DFT results

(101) surface of α-cristobalite SiO2 with a single-silanol density of 4.9 nm⁻², C atom (in a molecule with no bond to the surface; bonded to O and Co; one of 2 alike) of intact adsorbed CoCp(CO)2, at a coverage of 0.61/nm² by HSE06 ΔSCF on r2SCAN+rVV10 geometries (remark: its lab check passed, but had no case like this) => C 1s core ionization energy (relative to the vacuum level of the surface with no adsorbate, calibrated using one experimental peak) 293.60 eV